| Compound | Space group | Case | Method | Remark | Result |
|---|---|---|---|---|---|
| Sn2Si3 | Cm | neutral Si vacancy (site 1 of 6), 30-atom cell | PBE | - | density of states within about 0.4 eV of the Fermi level 0.216 states/eV per atom |
| Ta2VC3 | I4/mmm | Sc substituting for Ta, 25% Sc | SCAN | - | density of states within about 0.4 eV of the Fermi level 0.408 states/eV per atom |
| L10 NiCu | P4/mmm | - | PBEsol | doubtful | density of states within about 0.4 eV of the Fermi level 1.122 states/eV per atom |
| Co3NiSi8 | Fmmm | Ru on the Co site (site 2 of 2), substituted fraction x = 1/6 | r2SCAN+rVV10 | - | density of states within about 0.4 eV of the Fermi level 0.288 states/eV per atom |
| PdAuIn8 | C222 | - | LDA | - | density of states within about 0.4 eV of the Fermi level 0.468 states/eV per atom |
| RuBr3 | P63/mcm | - | r2SCAN+rVV10 | doubtful | density of states within about 0.4 eV of the Fermi level 0.569 states/eV per atom |
| VCo4Ni3Si4 | Pm | neutral Si antisite on the Ni site (site 3 of 3), supercell of 24 atoms | PBE | - | density of states within about 0.4 eV of the Fermi level 0.756 states/eV per atom |
| B2 CoFe | Pm-3m | - | PBE | doubtful | density of states within about 0.4 eV of the Fermi level 0.693 states/eV per atom; spin polarisation near the Fermi level -56.19 % |
| IrPtCu2Al8 | C222 | Sn on the Al site (next to 11 Al, 2 Cu and 2 Ir), substituted fraction x = 1/24 | PBEsol | - | density of states within about 0.4 eV of the Fermi level 0.395 states/eV per atom |
| HfCoNiSi2 | C2/m | - | PBEsol | - | density of states within about 0.4 eV of the Fermi level 0.640 states/eV per atom |
| HfWS2Se2 | P3m1 | neutral Se vacancy (next to 3 W), supercell of 24 atoms | rev-vdW-DF2 | - | density of states within about 0.4 eV of the Fermi level 0.275 states/eV per atom |
| elemental silver | Cmcm | - | LAK | - | density of states within about 0.4 eV of the Fermi level 0.258 states/eV per atom |